First-principles data

HSE06 ΔSCF on r2SCAN geometries gives Ti on Ge's site in rutile GeO2 [P42/mnm] (charge 0, atom: O with 2 Ge at 1.88 to 1.90 Å and 1 Ti at 1.93 Å, 1.9 Å from the defect) (remark: such values missed their lab check) an O 1s core-electron binding energy shift (ΔCEBE) relative to the pristine lattice of -0.31 eV.

r2SCAN-D4/SMD//B3LYP-D4 with no outer waters predicts that the reaction [Ti(OH)₄(H₂O)₂] + C₁₀H₁₆N₂O₈ ⇌ [Ti(C₁₀H₁₂N₂O₈)(H₂O)] + 5 H₂O in aqueous solution (ligand, in any protonation state: ethylenediaminetetraacetate) (remark: not checked against measurements, and ωB97M-V/SMD's mean absolute error on binding constants is 8.1 log units) has a log K_eq at 25 °C of 26.3.

scalar-relativistic MP2 gives an isolated neutral Ge–Os atom pair (lowest electronic state found, relative to the separate atoms) (remark: not checked against measurements) a V(r = 0.9 Å) of 290.4 eV.

B3LYP-D4/C-PCM with no outer waters gives the neutral complex [Ta(C₆H₅O)(OH)₄(H₂O)] in water (octahedral, singlet, ligand bound by 1 phenolic O; ligand, in any protonation state: phenolate) a highest ν_harm of 3829 cm^-1.

HSE06 ΔSCF predicts that an O atom (bonded to 3 Hf at 2.06 to 2.21 Å; 1.4 Å into the amorphous HfO2 from the interface) in a stack of amorphous HfO₂ film on amorphous In₂O₃ (remark: atoms' shifts narrowly missed their lab check; one small model of the interface; includes this model's interface dipole) has an O 1s core-electron binding energy shift (ΔCEBE), with the a-In₂O₃ interior average set to zero of 0.20 eV.

r2SCAN with spin–orbit coupling gives orthorhombic Al₂Sr₃Si₂ [Immm, orthorhombic] (r2SCAN structure, axes a < b < c) a v_F (Fermi-surface average) of 4.84 ×10⁵ m/s.

r2SCAN+rVV10 gives single Fe atom on freestanding 1H-WSe₂ monolayer with one Se vacancy in the top Se layer (remark: this method missed its lab check) an E_ads at the most favorable site, referenced to the isolated atom, positive for binding of 3.73 eV, an energy at the top of the pass-through barrier, relative to the atom far from the sheet of -0.66 eV, a most favorable site energy measured from bulk iron of 1.16 eV, a transition-state energy for passing through the sheet, relative to bulk Fe of 4.22 eV, a relative energy of the deepest site (zero: adatom on pristine sheet) of -2.44 eV and an energy of the penetration transition state referenced to the adatom on the pristine sheet of 0.63 eV.

binary-encounter-Bethe (BEB) theory on Hartree-Fock orbitals with an ωB97M-V threshold predicts that gaseous 4-NCC6H4NH2 (name: 4-aminobenzonitrile) (remark: not checked against measurements) has an electron energy at which the ionization cross section peaks of 79 eV.

ωB97X-D3(BJ) predicts that the gas-phase protolysis Ir(C2H4)2Cp + N2H4 → Ir(NH2NH)(C2H4)2 + CpH has an activation entropy at 298 K and 1 bar relative to the separated reactants on the singlet surface of -182.4 J/(mol K) and a ΔE_ZPE (singlet TS minus separated reactants) of -3.9 kJ/mol.

RPBE//rev-vdW-DF2 predicts that the reaction TaCl5(g) + 3/2 Si3H8(g) → TaSi2(s) + 5/2 SiCl2(g) + 6 H2(g) (remark: this method missed its lab check, putting depositions too far uphill) has a ΔE_elec of reaction of 1.88 eV, a free energy change of the reaction at 200 °C, 1 bar of each gas of -1.74 eV, a free energy change of the reaction at 300 °C, 1 bar of each gas of -2.41 eV and a free energy change of the reaction at 400 °C, 1 bar of each gas of -3.09 eV.

r2SCAN+rVV10 predicts that the reaction [CHO2]* + Ru(tmm)(CO)3 → [CHO2]Ru(tmm)(CO)2* + CO (Ru(tmm)(CO)3 = tricarbonyl(trimethylenemethane)ruthenium) at a full inhibitor layer of HCOOH (bound by HCOOH → CHO2* + ½ H2; 7.6 per nm²) on bare Ru(0001) (1.57 nm² cell) (remark: an unconfirmed saddle) has a Ru–O distance between the reacting atoms in the transition state of 2.73 Å and a Ru–C distance between the reacting atoms in the transition state of 2.70 Å.

r2SCAN-D4//ωB97X-D3(BJ) predicts that the gas-phase oxidative addition Ru(CH2CHCHCH2)(CO)2 + HCl → RuH(CH2CHCHCH2)Cl(CO)2 (remark: the same calculation in ωB97M-V missed its lab check on transition metals' reaction enthalpies; a species has a lower, rearranged form; the path may end in a higher isomer of the product) has a 298 K reaction enthalpy of -97.9 kJ/mol.

r2SCAN+rVV10 gives EtCOOH adsorbed on hydroxylated monoclinic ZrO2(-111), with 4.5 bridging OH per nm² (coverage 0.75 per nm², intact) (remark: at best metastable, as a reacted form is lower in r2SCAN+rVV10; a bond of the surface opens) a net QTAIM charge of the adsorbate of -0.04 e and a vacuum level shift upon adsorption of -0.13 eV.

RPBE gives P at the Σ5 (310)[001] symmetric tilt grain boundary in fcc Ir (one solute atom per 0.94 nm²) (remark: only its sign in r2SCAN was checked against measurements) a Rice-Wang ΔW_sep per solute, most favorable free-surface site on either side of the fracture (< 0 embrittling) of -1.81 eV.

r2SCAN on r2SCAN+rVV10 geometries predicts that an F atom (bonded to Hf of the surface) of reacted ClF3 (split into ClF (with no bond to the surface) and 2 × F (on Hf)) on amorphous HfO₂ with 6.7 OH groups/nm² (coverage 0.84 per nm²) (remark: one small patch, and a learned potential made the glass; other products may be lower) has a Bader effective charge of fluorine in the ground state of -0.70 e, a net Bader charge of the core-ionized fluorine atom, core-hole charge included of 0.00 e and a screening electrons gained by the adsorbate with the core hole (Bader count, which overstates charge transfer) of 0.19.

DLPNO-CCSD(T)/CBS//B3LYP-D4 plus ωB97M-V/SMD solvation gives Ge-H cleavage by HF₂⁻(aq) in GeH₃-H (3 further explicit waters, etchant at 1 mol/L, direct path with no adduct) (remark: this method missed its lab check) a ΔG_RC relative to isolated reactants (T = 25 °C) of 28.0 kJ/mol, a free energy barrier measured from the isolated reactants at 25 °C for forming Ge–F and breaking Ge–H with H transfer of 145.0 kJ/mol and a product-complex free energy at 25 °C, referenced to the free reactants of 22.9 kJ/mol.

rev-vdW-DF2 predicts that CH₃CH₂CH₂CH₃(ads) on Ni(111) (remark: this method missed its lab check on binding energies) has an adsorption free energy in the harmonic approximation at 200 °C and 10 Pa of 0.65 eV, an adsorption free energy in the harmonic approximation at 300 °C and 10 Pa of 0.87 eV and an adsorption free energy in the harmonic approximation at 400 °C and 10 Pa of 1.10 eV.

rev-vdW-DF2 predicts that O in place of one Ta atom 0.6 Å below the N-terminated ε-TaN(10-11) surface (O relaxes off the site) (remark: this method missed its lab check on pure metals; metastable, as the impurity lies over 1 eV lower away from the site; reference state: metastable, as a structure with a displaced host atom lies over 1 eV lower) has a seg. energy (ref. like site at depth 3.7 Å, negative favors this site) of -2.57 eV.

rev-vdW-DF2 gives the dissociation step *COH → *OH + *C on the Si-terminated (110) facet of Mo₅Si₃ (remark: this method missed its lab check) a forward activation barrier from the adsorbed reactant of 1.20 eV.

r2SCAN gives an O atom (bonded to 2 Ga and 1 Zn; 2.88 Å from the defect) at an O vacancy (charge +2; the missing O was bonded to 1 Ga and 3 Zn; nearest metals Zn at 2.2 Å, Ga at 2.5 Å, Zn at 2.6 Å, Zn at 2.7 Å and Zn at 3.4 Å) in amorphous In-Ga-Zn oxide (In:Ga:Zn = 1:3:6) (remark: not checked against measurements; a learned potential made the glass; without the cell's charged background, about 0.2 eV higher per unit of positive charge; with the core hole its sign may differ) an initial-state O 1s core-level shift (CLS) from the mean O binding energy in the defect-free film of 0.40 eV and an initial-state ΔBE(O 1s) vs. the same atom without the defect of 0.11 eV.

B2GP-PLYP-D3(BJ)//ωB97X-D3(BJ) predicts that the gas-phase dissociative ionization e⁻ + MoMeF → MoF⁺ + CH3 + 2 e⁻ (remark: not checked against measurements) has a thermochemical threshold E_th(0 K) of 10.34 eV.

DD-RSH-CAM gives the H interstitial (Hᵢ) in monoclinic ordered Ga₀.₁₂₅Al₀.₈₇₅N [Cm, monoclinic] (an ordered alloy) a shortest H–N bond length, q = +1 of 1.00 Å and a shortest H–Al bond length, q = -1 of 1.75 Å.

a collision-limit estimate on r2SCAN-D4//PBE0-D3(BJ) predicts that the gas-phase reaction RuI → Ru + I (remark: not checked against measurements; spin-orbit coupling is treated only roughly) has an upper-bound log10 k(p→∞) at 200 °C, with k in s⁻¹ of -13.4, an upper-bound log10 k(p→∞) at 300 °C, with k in s⁻¹ of -8.5 and an upper-bound log10 k(p→∞) at 400 °C, with k in s⁻¹ of -5.0.

r2SCAN gives the 9 O atoms (those within 4 Å of the defect) at an O vacancy (charge +2; the missing O was bonded to 1 In, 1 Ga and 1 Zn; nearest metals Ga at 1.7 Å, Zn at 2.4 Å, In at 2.9 Å, Zn at 3.1 Å and In at 3.6 Å) in amorphous InGaZnO4 (cooled at 270 K/ps) (remark: not checked against measurements; a learned potential made the glass; the structure isn't a minimum in HSE06; without the cell's charged background, about 0.2 eV higher per unit of positive charge) a mean initial-state O 1s core-level shift (CLS) in binding energy vs. the same atoms without the defect of 0.05 eV.